Calculated properties

According to HSE06 on r2SCAN geometries, an O atom (of a hydroxyl; neighbours Zn at 1.97 Å (which has 4 O), Zn at 2.05 Å (5 O); H at 0.965 Å; 0.96 Å from the defect) at interstitial H (charge -1; as a hydroxyl; nearest metals Zn at 2.3 Å, Zn at 2.5 Å, Ga at 2.6 Å, Zn at 2.6 Å and Ga at 2.7 Å) in am-InGaZnO$_4$ (remark: such values missed their lab check; a learned potential made the glass; metals trap two of the electrons, and in HSE06 such forms are almost never as stable as charge +1) has a quadrupole coupling C_Q of ¹⁷O of -6.95 MHz and a field-gradient asymmetry η of 0.83.